{"formula": "bismuth oxyselenide(100) surface", "sg": "C2/c, monoclinic", "case": "16.5 Å thick film", "xc": "PBEsol", "ionization potential [eV]": 4.34, "expt.": "Bi2O2Se (I4/mmm): ionisation energy 5.1 eV (n-type, valence band level)"}